When orthorhombic GeSb2O7 (#18) is calculated with r2SCAN+rVV10, the crystallographic density Dx is 6.59 g/cc, the ΔE vs. competing phases is 27 meV/atom and the cohesive energy (E_coh) is 4.55 eV/atom.

We ran r2SCAN+rVV10 on monoclinic AuSiAs (#9) and found that its total magnetic moment per atom is 0.00 μB per atom.

When monoclinic Ca2MoCu (#10) is calculated with DFT-r2SCAN (remark: the magnetic order is undecided), the total magnetic moment per atom is 0.01 μB per atom.

When orthorhombic ReBr2Cl2 (#43) is calculated with DFT-HSE06, the calculated electronic band gap is 1.58 eV.

When tetragonal HgMn4Te4 (#129) is calculated with r2SCAN+rVV10, the largest atomic magnetic moment is 4.18 μB, the Js is 0.00 T and the energy of the lowest non-ferromagnetic order relative to the ferromagnetic state is -349 meV per magnetic atom.

We ran r2SCAN+U on monoclinic CrV2O5 (#9) and found that its shear modulus of elasticity is 98 GPa and its Young's modulus is 256 GPa.

We ran DFT-r2SCAN on a (01-11)-oriented trigonal GeV2S4 surface (#164) (remark: may be polar) and found that its E_surf is 0.61 J m-2.

When rhombohedral V2Be17 (#166) is calculated with DFT-r2SCAN, the total magnetic moment per atom is 0.00 μB per atom.

We ran DFT-r2SCAN on Mg3SnO5 (C2/m) and found that its crystallographic density Dx is 4.59 g/cc and its cohesive energy (E_coh) is 5.04 eV/atom.

When CdBe2O3 (Pca21) is calculated with DFT-r2SCAN, the calculated minimum direct energy gap is 1.08 eV.

When monoclinic AuF4 (#14) is calculated with DFT-HSE06, the calculated electronic band gap is 1.41 eV.

When hexagonal Al2RuVO6 (#194) is calculated with r2SCAN+U, the largest atomic magnetic moment is 1.58 μB, the Js is 0.00 T, the absolute spin polarisation at the Fermi level is 96 % and the energy of the lowest non-ferromagnetic order relative to the ferromagnetic state is -49 meV per magnetic atom.

When the (101) surface of chalcopyrite CdGeAs2 (I-42d) is calculated with r2SCAN+rVV10, the E_surf is 0.81 J m-2.

When cubic spinel NiRh2O4 is calculated with DFT-HSE06, the heat of formation is -1.06 eV/atom.

We ran DFT-r2SCAN on monoclinic Ru2SiO6 (#4) and found that its crystallographic density Dx is 5.49 g/cc and its ΔE vs. competing phases is 50 meV/atom.

When orthorhombic Co2Sb2O5 (#31) is calculated with r2SCAN+U+rVV10, the calculated electronic band gap is 1.19 eV.